Computed values

crystal	symmetry	functional	remark	highest optical phonon frequency at Γ [1/cm]
Cr2Ni3O8	#20	PBEsol+U	without LO-TO splitting	843